Simulation summary

crystal, symmetry, system, theory, calculated band gap [eV]
ScGaAlN3, P3m1, +1.5% equibiaxial strain in (0001), PBEsol, 1.33
Cs2PbF6, P-3m1, at 3 GPa, vdW-DF3-opt2, 3.66
BaNiF6, R-3m, +2% uniaxial strain along [1-100], vdW-DF3-opt2, 1.29
RaPbSeO6, P312, -, HSE06, 2.94
NaGaO2 (sodium gallate), R-3m, +2% equibiaxial strain in (0001), PBEsol, 2.94
L10 MnPd, P4/mmm, -1.5% uniaxial strain along [110], LDA (VWN), 0.00
TiNiSb, P4/nmm, -, HSE06, 0.00
GaAlB2N4, Pm, -, HSE06, 5.26
half-Heusler ZrCoBi, -, under uniaxial strain of +2% in the [110] direction, PBEsol, 0.98
PbCdSe2, R-3m, under uniaxial strain of +2% in the [0001] direction, r²SCANh, 1.14
PdPtAgAl, I4/mmm, constrained to the PdPtAgGa lattice, r²SCAN, 0.00
CaLa2SnO6, R3, -, HISS+SOC, 6.44
ZrTiBSe, P-6m2, -, r²SCAN, 0.00
HfSnS4, P-3m1, -, LDA, 0.66
Pb3CdTe4, Pmmm, -, HISS+SOC, 0.00
ordered Mg0.5Hg0.5Se, I-42d, -, HSE06, 1.64